DFT results

## alpha-Al2O3 (R-3c), Ga on Al's site next to Hf on Al's site, charge 0, spin 1/2, about C3 symmetry
r2SCAN on HSE06 geometries results
remark: this charge is never the stable one
total spin population on the Al atoms: 0.02 electrons
total spin population on the Ga atoms: 0.33 electrons
total spin population on the Hf atoms: 0.21 electrons
total spin population on the O atoms: 0.44 electrons